Computed values

| Crystal | Case | Method | Remark | Result |
|---|---|---|---|---|
| orthorhombic Hf0.5Zr0.5O2(100) on amorphous Al2O3 | model's 28 Al atoms bonded to four O in the amorphous Al2O3 in a stack | PBEsol on HSE06 geometries | atoms' shifts narrowly missed their lab check; one small model of the interface; the alloy is an ordered stand-in; the frozen core made Al's shifts 12% off in test molecules | average initial-state Al 2p core-level shift relative to the mean binding energy inside the amorphous Al2O3 -0.02 eV; lowest initial-state shift ΔEB of the Al 2p level relative to its mean in the interior of the amorphous Al2O3 -0.65 eV; upper end of the range of initial-state Al 2p binding-energy shifts from the average line inside the a-Al2O3 0.65 eV |
| Al2O3 on the In-terminated InP(001) surface | model's 30 Al atoms bonded to four O in the amorphous Al2O3 in a stack | PBEsol on HSE06 geometries | atoms' shifts narrowly missed their lab check; one small model of the interface; the frozen core made Al's shifts 12% off in test molecules | average initial-state Al 2p core-level shift relative to the mean binding energy inside the amorphous Al2O3 -0.12 eV; lowest initial-state shift ΔEB of the Al 2p level relative to its mean in the interior of the amorphous Al2O3 -0.73 eV; upper end of the range of initial-state Al 2p binding-energy shifts from the average line inside the a-Al2O3 0.49 eV |
| Al2O3 on the Ga-terminated GaAs(001) surface | model's 23 Al atoms bonded to four O in the amorphous Al2O3 in a stack | PBEsol on HSE06 geometries | atoms' shifts narrowly missed their lab check; one small model of the interface; the frozen core made Al's shifts 12% off in test molecules | average initial-state Al 2p core-level shift relative to the mean binding energy inside the amorphous Al2O3 -0.17 eV; lowest initial-state shift ΔEB of the Al 2p level relative to its mean in the interior of the amorphous Al2O3 -1.36 eV; upper end of the range of initial-state Al 2p binding-energy shifts from the average line inside the a-Al2O3 0.47 eV |
| amorphous Al2O3 on bixbyite In2O3(001) | model's 6 Al atoms bonded to six O in the amorphous Al2O3 in a stack | PBEsol on HSE06 geometries | atoms' shifts narrowly missed their lab check; one small model of the interface; the frozen core made Al's shifts 12% off in test molecules | average initial-state Al 2p core-level shift relative to the mean binding energy inside the amorphous Al2O3 -0.26 eV; lowest initial-state shift ΔEB of the Al 2p level relative to its mean in the interior of the amorphous Al2O3 -0.64 eV; upper end of the range of initial-state Al 2p binding-energy shifts from the average line inside the a-Al2O3 0.39 eV |
| amorphous Al2O3 on amorphous Si3N4 | model's 2 Al atoms bonded to three N and one O in the amorphous Al2O3 in a stack | PBEsol on HSE06 geometries | atoms' shifts narrowly missed their lab check; one small model of the interface; the frozen core made Al's shifts 12% off in test molecules | average initial-state Al 2p core-level shift relative to the mean binding energy inside the amorphous Al2O3 -0.75 eV; lowest initial-state shift ΔEB of the Al 2p level relative to its mean in the interior of the amorphous Al2O3 -1.19 eV; upper end of the range of initial-state Al 2p binding-energy shifts from the average line inside the a-Al2O3 -0.31 eV |
| orthorhombic-phase (100) HfO2 on top of a-Al2O3 | model's 6 Al atoms bonded to six O in the amorphous Al2O3 in a stack | PBEsol on HSE06 geometries | atoms' shifts narrowly missed their lab check; one small model of the interface; the frozen core made Al's shifts 12% off in test molecules | average initial-state Al 2p core-level shift relative to the mean binding energy inside the amorphous Al2O3 0.24 eV; lowest initial-state shift ΔEB of the Al 2p level relative to its mean in the interior of the amorphous Al2O3 -0.36 eV; upper end of the range of initial-state Al 2p binding-energy shifts from the average line inside the a-Al2O3 0.63 eV |
| Al0.5Ga0.5N/GaN(0001) with the Al0.5Ga0.5N coherently strained to the substrate | model's 40 Al atoms bonded to four N in the Al0.5Ga0.5N in a stack | PBEsol on HSE06 geometries | atoms' shifts narrowly missed their lab check; one small model of the interface; the alloy is an ordered stand-in; the frozen core made Al's shifts 12% off in test molecules | average initial-state binding-energy shift ΔEB of the Al 2p level from its mean in the interior of the Al0.5Ga0.5N 0.00 eV; min. initial-state Al 2p CLS (vs. Al0.5Ga0.5N interior average) -0.08 eV; max ΔBE(Al 2p), initial state only, vs. the mean line inside the Al0.5Ga0.5N 0.09 eV |
| Si3N4 on the polar planes of Al0.25Ga0.75N | model's 19 Al atoms bonded to four N in the Al0.25Ga0.75N in a stack | PBEsol on HSE06 geometries | atoms' shifts narrowly missed their lab check; one small model of the interface; the frozen core made Al's shifts 12% off in test molecules | average initial-state binding-energy shift ΔEB of the Al 2p level from its mean in the interior of the Al0.25Ga0.75N 0.02 eV; min. initial-state Al 2p CLS (vs. Al0.25Ga0.75N interior average) -0.28 eV; max ΔBE(Al 2p), initial state only, vs. the mean line inside the Al0.25Ga0.75N 0.57 eV |
| metal-insulator-metal stack (amorphous HfO2, Ti3AlC(001) electrodes) | model's 8 Al atoms bonded to twelve Ti in the electrode in a stack | PBEsol on r²SCAN geometries | atoms' shifts narrowly missed their lab check; one small model of the interface; the stack's own moments are left out; the frozen core made Al's shifts 12% off in test molecules | mean initial-state Al 2p BE shift vs. the mean BE inside the electrode 0.00 eV; minimum initial-state Al 2p binding energy minus the mean value inside the electrode -0.06 eV; maximum Al 2p initial-state CLS with respect to the average line position in the electrode interior 0.07 eV |
| Al2O3 on the In-terminated InAs(001) surface | model's 4 Al atoms bonded to six O in the amorphous Al2O3 in a stack | PBEsol on HSE06 geometries | atoms' shifts narrowly missed their lab check; one small model of the interface; the frozen core made Al's shifts 12% off in test molecules | average initial-state Al 2p core-level shift relative to the mean binding energy inside the amorphous Al2O3 0.18 eV; lowest initial-state shift ΔEB of the Al 2p level relative to its mean in the interior of the amorphous Al2O3 0.06 eV; upper end of the range of initial-state Al 2p binding-energy shifts from the average line inside the a-Al2O3 0.36 eV |
| non-crystalline Al2O3 on top of a single WSe2 monolayer | model's 6 Al atoms bonded to six O in the amorphous Al2O3 in a stack | PBEsol on HSE06+D3(BJ) geometries | atoms' shifts narrowly missed their lab check; one small model of the interface; the frozen core made Al's shifts 12% off in test molecules | average initial-state Al 2p core-level shift relative to the mean binding energy inside the amorphous Al2O3 0.22 eV; lowest initial-state shift ΔEB of the Al 2p level relative to its mean in the interior of the amorphous Al2O3 -0.26 eV; upper end of the range of initial-state Al 2p binding-energy shifts from the average line inside the a-Al2O3 0.80 eV |
| GaN(0001)–Al2SiO5 interface structure | model's 12 Al atoms bonded to four O in the amorphous Al2SiO5 in a stack | PBEsol on HSE06 geometries | atoms' shifts narrowly missed their lab check; one small model of the interface; the frozen core made Al's shifts 12% off in test molecules | average initial-state Al 2p core-level shift relative to the mean binding energy inside the amorphous Al2SiO5 -0.42 eV; lowest initial-state shift ΔEB of the Al 2p level relative to its mean in the interior of the amorphous Al2SiO5 -1.13 eV; upper end of the range of initial-state Al 2p binding-energy shifts from the average line inside the a-Al2SiO5 0.59 eV |
| Al0.25Ga0.75N(0001)–Al2O3 interface structure | model's 4 Al atoms bonded to three N and one O in the Al0.25Ga0.75N in a stack | PBEsol on HSE06 geometries | atoms' shifts narrowly missed their lab check; one small model of the interface; the glass has partly ordered; the frozen core made Al's shifts 12% off in test molecules | average initial-state binding-energy shift ΔEB of the Al 2p level from its mean in the interior of the Al0.25Ga0.75N 0.08 eV; min. initial-state Al 2p CLS (vs. Al0.25Ga0.75N interior average) -0.13 eV; max ΔBE(Al 2p), initial state only, vs. the mean line inside the Al0.25Ga0.75N 0.18 eV |
| amorphous Al2O3 sandwiched between two Pt(111) electrodes | model's 4 Al atoms bonded to three O and two Pt in the amorphous Al2O3 in a stack | PBEsol on r²SCAN geometries | atoms' shifts narrowly missed their lab check; one small model of the interface; the shift's zero is unsure by a few tenths of an eV; the frozen core made Al's shifts 12% off in test molecules | mean initial-state ΔEB(Al 2p) relative to the mean EB at 3–5.5 Å from the metal in amorphous Al2O3 0.05 eV; min. initial-state Al 2p BE shift vs. the mean BE in a-Al2O3, 3–5.5 Å from the metal -0.26 eV; maximum Al 2p initial-state CLS with respect to the average line position 3–5.5 Å from the metal in a-Al2O3 0.43 eV |
| metal-insulator-metal stack (amorphous Al2O3, TiN(001) electrodes) | model's 8 Al atoms bonded to four O and one N in the amorphous Al2O3 in a stack | PBEsol on r²SCAN geometries | atoms' shifts narrowly missed their lab check; one small model of the interface; the stack has a lower, rebuilt form; the shift's zero is unsure by a few tenths of an eV; the frozen core made Al's shifts 12% off in test molecules | mean initial-state ΔEB(Al 2p) relative to the mean EB at 3–5.5 Å from the metal in amorphous Al2O3 -0.06 eV; min. initial-state Al 2p BE shift vs. the mean BE in a-Al2O3, 3–5.5 Å from the metal -0.52 eV; maximum Al 2p initial-state CLS with respect to the average line position 3–5.5 Å from the metal in a-Al2O3 0.35 eV |
| a-ZrO2-coated a-Al2O3 | model's 19 Al atoms bonded to four O in the amorphous Al2O3 in a stack | PBEsol on HSE06 geometries | atoms' shifts narrowly missed their lab check; one small model of the interface; the frozen core made Al's shifts 12% off in test molecules | average initial-state Al 2p core-level shift relative to the mean binding energy inside the amorphous Al2O3 -0.06 eV; lowest initial-state shift ΔEB of the Al 2p level relative to its mean in the interior of the amorphous Al2O3 -0.42 eV; upper end of the range of initial-state Al 2p binding-energy shifts from the average line inside the a-Al2O3 0.30 eV |
| amorphous Al2O3 on amorphous InGaZnO4 | model's 23 Al atoms bonded to five O in the amorphous Al2O3 in a stack | PBEsol on HSE06 geometries | atoms' shifts narrowly missed their lab check; one small model of the interface; the frozen core made Al's shifts 12% off in test molecules | average initial-state Al 2p core-level shift relative to the mean binding energy inside the amorphous Al2O3 0.07 eV; lowest initial-state shift ΔEB of the Al 2p level relative to its mean in the interior of the amorphous Al2O3 -0.77 eV; upper end of the range of initial-state Al 2p binding-energy shifts from the average line inside the a-Al2O3 0.80 eV |
| amorphous Al2O3 on amorphous SiO2 | model's 29 Al atoms bonded to four O in the amorphous Al2O3 in a stack | PBEsol on HSE06 geometries | atoms' shifts narrowly missed their lab check; one small model of the interface; the frozen core made Al's shifts 12% off in test molecules | average initial-state Al 2p core-level shift relative to the mean binding energy inside the amorphous Al2O3 -0.03 eV; lowest initial-state shift ΔEB of the Al 2p level relative to its mean in the interior of the amorphous Al2O3 -0.79 eV; upper end of the range of initial-state Al 2p binding-energy shifts from the average line inside the a-Al2O3 0.51 eV |